DFT results

compound	system	functional	remark	result
two-atom system of uncharged Cl and Kr in free space	pair energy minus the sum of the isolated-atom energies, lowest state found	scalar-relativistic PBE0	not checked against measurements	pair potential V(r) at r = 1.1 Å 83.03 eV; pair potential V(r) at r = 1.2 Å 55.17 eV; pair potential V(r) at r = 1.3 Å 37.11 eV; pair potential V(r) at r = 1.4 Å 25.54 eV; pair potential V(r) at r = 1.5 Å 18.17 eV; pair potential V(r) at r = 1.6 Å 12.70 eV
two-atom system of uncharged C and Cs in free space	pair energy minus the sum of the isolated-atom energies, lowest state found	scalar-relativistic PBE0	not checked against measurements	pair potential V(r) at r = 1 Å 69.37 eV; pair potential V(r) at r = 1.1 Å 44.35 eV; pair potential V(r) at r = 1.2 Å 27.98 eV; pair potential V(r) at r = 1.3 Å 17.47 eV; pair potential V(r) at r = 1.4 Å 10.78 eV; pair potential V(r) at r = 1.5 Å 6.519 eV
an isolated pair of neutral He and Hf atoms	lowest electronic state found, relative to the separate atoms	scalar-relativistic r²SCAN	not checked against measurements	pair potential V(r) at r = 0.1 Å 8958.7 eV; pair potential V(r) at r = 0.125 Å 6136.8 eV; pair potential V(r) at r = 0.15 Å 4401.4 eV; pair potential V(r) at r = 0.2 Å 2448.6 eV; pair potential V(r) at r = 0.25 Å 1479.8 eV; pair potential V(r) at r = 0.3 Å 960.2 eV
two-atom system of uncharged S and I in free space	pair energy minus the sum of the isolated-atom energies, lowest state found	scalar-relativistic MP2	not checked against measurements; less sure, as one determinant describes the pair poorly	pair potential V(r) at r = 0.45 Å 2061.5 eV
an isolated pair of neutral S and Ca atoms	lowest electronic state found, relative to the separate atoms	scalar-relativistic LDA	not checked against measurements	pair potential V(r) at r = 0.45 Å 988.4 eV; pair potential V(r) at r = 0.5 Å 742.5 eV; pair potential V(r) at r = 0.6 Å 451.5 eV; pair potential V(r) at r = 0.7 Å 295.1 eV; pair potential V(r) at r = 0.8 Å 194.3 eV; pair potential V(r) at r = 0.9 Å 123.6 eV
two-atom system of uncharged Pd and Os in free space	pair energy minus the sum of the isolated-atom energies, lowest state found	scalar-relativistic LDA	not checked against measurements; lacks spin-orbit coupling, which matters here	pair potential V(r) at r = 1.8 Å 0.896 eV; pair potential V(r) at r = 2 Å -2.607 eV; pair potential V(r) at r = 2.2 Å -3.602 eV
two-atom system of uncharged Si and Zn in free space	pair energy minus the sum of the isolated-atom energies, lowest state found	scalar-relativistic PBE0	not checked against measurements	pair potential V(r) at r = 0.5 Å 818.5 eV; pair potential V(r) at r = 0.6 Å 479.2 eV; pair potential V(r) at r = 0.7 Å 278.3 eV; pair potential V(r) at r = 0.8 Å 161.5 eV; pair potential V(r) at r = 0.9 Å 97.47 eV; pair potential V(r) at r = 1 Å 61.50 eV
an isolated pair of neutral Si and Lu atoms	lowest electronic state found, relative to the separate atoms	scalar-relativistic LDA	not checked against measurements	pair potential V(r) at r = 1.2 Å 45.81 eV; pair potential V(r) at r = 1.3 Å 28.93 eV; pair potential V(r) at r = 1.4 Å 18.18 eV; pair potential V(r) at r = 1.5 Å 11.22 eV; pair potential V(r) at r = 1.6 Å 6.615 eV; pair potential V(r) at r = 1.8 Å 1.346 eV
two-atom system of uncharged Kr and Te in free space	pair energy minus the sum of the isolated-atom energies, lowest state found	scalar-relativistic ωB97M-V	not checked against measurements	pair potential V(r) at r = 1.3 Å 75.66 eV; pair potential V(r) at r = 1.4 Å 52.31 eV; pair potential V(r) at r = 1.5 Å 36.03 eV; pair potential V(r) at r = 1.6 Å 24.73 eV; pair potential V(r) at r = 1.8 Å 11.57 eV; pair potential V(r) at r = 2 Å 5.436 eV
two-atom system of uncharged Sc and Mo in free space	pair energy minus the sum of the isolated-atom energies, lowest state found	scalar-relativistic Hartree-Fock	not checked against measurements	pair potential V(r) at r = 0.6 Å 883.4 eV; pair potential V(r) at r = 0.7 Å 528.7 eV; pair potential V(r) at r = 0.8 Å 313.4 eV; pair potential V(r) at r = 0.9 Å 189.6 eV; pair potential V(r) at r = 1 Å 119.2 eV; pair potential V(r) at r = 1.1 Å 76.91 eV
an isolated pair of neutral Ir and Au atoms	lowest electronic state found, relative to the separate atoms	scalar-relativistic PBE0	not checked against measurements; lacks spin-orbit coupling, which matters here	pair potential V(r) at r = 1.2 Å 130.2 eV; pair potential V(r) at r = 1.3 Å 83.00 eV; pair potential V(r) at r = 1.4 Å 52.51 eV; pair potential V(r) at r = 1.5 Å 32.84 eV; pair potential V(r) at r = 1.6 Å 20.16 eV; pair potential V(r) at r = 1.8 Å 6.658 eV
two-atom system of uncharged K and Cu in free space	pair energy minus the sum of the isolated-atom energies, lowest state found	scalar-relativistic Hartree-Fock	not checked against measurements	pair potential V(r) at r = 1.1 Å 49.56 eV; pair potential V(r) at r = 1.2 Å 33.06 eV; pair potential V(r) at r = 1.3 Å 22.24 eV; pair potential V(r) at r = 1.4 Å 15.18 eV; pair potential V(r) at r = 1.5 Å 10.58 eV; pair potential V(r) at r = 1.6 Å 7.543 eV
two-atom system of uncharged Te and Re in free space	pair energy minus the sum of the isolated-atom energies, lowest state found	scalar-relativistic CCSD(T)	not checked against measurements	pair potential V(r) at r = 0.4 Å 8446.8 eV
two-atom system of uncharged Sr and W in free space	pair energy minus the sum of the isolated-atom energies, lowest state found	scalar-relativistic MP2	not checked against measurements	pair potential V(r) at r = 0.6 Å 1714.0 eV; pair potential V(r) at r = 0.7 Å 972.7 eV; pair potential V(r) at r = 0.8 Å 584.3 eV; pair potential V(r) at r = 0.9 Å 360.7 eV; pair potential V(r) at r = 1 Å 225.5 eV
an isolated pair of neutral Fe and Te atoms	lowest electronic state found, relative to the separate atoms	scalar-relativistic LDA	not checked against measurements	pair potential V(r) at r = 1.3 Å 39.31 eV; pair potential V(r) at r = 1.4 Å 24.17 eV; pair potential V(r) at r = 1.5 Å 13.96 eV; pair potential V(r) at r = 1.6 Å 7.235 eV; pair potential V(r) at r = 1.8 Å -0.225 eV; pair potential V(r) at r = 2 Å -3.148 eV
two-atom system of uncharged O and I in free space	pair energy minus the sum of the isolated-atom energies, lowest state found	scalar-relativistic CCSD(T)	not checked against measurements	pair potential V(r) at r = 0.2 Å 7809.7 eV; pair potential V(r) at r = 0.25 Å 4814.4 eV; pair potential V(r) at r = 0.3 Å 3173.3 eV; pair potential V(r) at r = 0.35 Å 2212.8 eV; pair potential V(r) at r = 0.4 Å 1595.7 eV; pair potential V(r) at r = 0.45 Å 1164.7 eV